| Crystal | Case | Method | Remark | Second-order elastic constant C11 [GPa] | Second-order elastic constant C12 [GPa] | Second-order elastic constant C13 [GPa] | Second-order elastic constant C33 [GPa] | Second-order elastic constant C44 [GPa] |
|---|---|---|---|---|---|---|---|---|
| wurtzite-structure Al$_{0.67}$Sc$_{0.33}$N with 8.33% of its cation sites occupied by La | (0001) thin film under +1% biaxial strain, one quasirandom Al$_{28}$Sc$_{16}$La$_4$N$_{48}$ supercell, monodomain state | r²SCAN+rVV10 | not checked against measurements | 247 | 133 | 121 | 198 | 87 |
| wurtzite GaN with 4.17% Ca and 4.17% Zr on the cation sublattice | cell and ions relaxed to zero stress, one Ga$_{44}$Ca$_2$Zr$_2$N$_{48}$ SQS cell, single ferroelectric domain | r2SCAN | not checked against measurements | 325 | 132 | 103 | 337 | 87 |